Simulation summary

At the DFT (r2SCAN) level, substitutional Ta on Ti sites at the (131) twin boundary of C54-TiSi$_{2}$ (substituted atom: Ti, distance to boundary plane: 0.4 Å, area per solute: 0.73 nm², axis convention: a < b < c) (remark: not checked against measurements) shows a solute segregation energy, referenced to a substitutional site in bulk TiSi$_{2}$ (negative values favour segregation) of 0.07 eV. According to DFT (r2SCAN), substitutional Cl on a Si site at the C54 TiSi$_{2}$(001)/bcc Ta(110) coincidence interface (substituting for Si 0.7 Å from the interface plane, one solute atom per 1.18 nm², matched at 6:15 surface cells, rotated by 10.7°, Ta strained by 1.6% and 0.2%, with a the shortest axis and c the longest) (remark: not checked against measurements; an idealized interface, with no sites tried inside the Ta) has a solute segregation energy, referenced to a substitutional site in bulk TiSi$_{2}$ (negative values favour segregation) of -0.40 eV.